Computed values

compound	space group	system	method	remark	result
Zr2SrBaO6	Pmm2	-2% axial strain in the [100] direction	rigid-ion Morse (force field)	doubtful	mean atomic volume 14.4 Å^3/atom
AlGa2Sc3N6	Cm	-0.8% (100) biaxial strain	PBEsol0	-	calculated bandgap energy 4.35 eV
W2S3Se	Cm	-1.5% uniaxial strain along [010]	PBE+D3(BJ)	-	strain energy Es 3.102 meV per atom; uniaxial normal stress (compression negative) -3.598 GPa
Zr2Sn2S7Se	P3m1	at 0.5 GPa	r²SCAN+D3(BJ)	-	direction-averaged hole mass mh (harmonic mean) 0.338 m₀
TiHfSi2O8	Immm	-	r²SCAN	-	lowest zone-center optical phonon frequency (negative if imaginary) 73.76 cm-1
In8P3As5	Amm2	-	GFN1-xTB (tight binding)	-	lowest zone-center optical phonon frequency (negative if imaginary) 14.81 cm-1
B6P5N	P31m	-	HSE06@PBE	-	calculated bandgap energy 1.65 eV
HgMgF4	Cmmm	-	GGA-PBE	-	εs 8.5